First-principles data

## 0.5 ML O(3-fold hollow)/Mo(110)-(2×1), surface Mo atom (bonded to H, O and 10 Mo, and to S of the adsorbate; 1.1 Å below the adsorbate-free surface's top heavy atom) beside reacted H2S (split into SH (on Mo) and H (on Mo)), adsorption density 0.89 nm⁻²
r²SCAN ΔSCF on r²SCAN+rVV10 geometries results
remark: other products may be lower
binding energy of the Mo 3d5/2 photoemission line (zero at the Fermi level, calibrated using one measured line): 228.17 eV
Mo 3d5/2 core-level shift with respect to the substrate line: 0.27 eV
initial-state contribution to the substrate-referenced molybdenum 3d5/2 binding-energy shift: 0.37 eV
core-hole screening contribution to the Mo 3d5/2 BE shift relative to the substrate signal: -0.10 eV